Calculated properties

| compound | symmetry | method | net magnetization [μ_B/atom] |
|---|---|---|---|
| BiBrCdS2 | C2/m | r2SCAN meta-GGA | 0.00 |
| BaBr3Cs | Pnma | r2SCAN meta-GGA | 0.00 |
| Ti2Sn | I4/mmm | DFT (PBE) | 0.00 |
| CsInTe2 | I-42d | r2SCAN meta-GGA | 0.00 |
| CF2Gd3N | P-3m1 | r²SCAN+rVV10 | 3.00 |
| SrCaFe2O4 | I4/mmm | r²SCAN+U+rVV10 | 0.00 |
| CoCs3F6 | Fm-3m | r2SCAN meta-GGA | 0.00 |
| C2KO3Ti4 | R-3m | r2SCAN meta-GGA | 0.00 |
| Ba2O7SrZr2 | C2/m | r2SCAN meta-GGA | 0.00 |
| AlHTe | Immm | r2SCAN meta-GGA | 0.00 |
| KInSn | Pnma | r2SCAN meta-GGA | 0.00 |
| RaSr2Cl6 | Immm | r²SCAN+rVV10 | 0.00 |
| K2Pt3 | P63/mmc | r²SCAN+rVV10 | 0.00 |
| Ba2H12Pt3 | I4/mmm | r2SCAN meta-GGA | 0.00 |
| Ga2Ge4Mn6Nb | P6/mmm | DFT (PBE) | 0.90 |
| β-BiCsS2 | P21/c | HSEsol | 0.00 |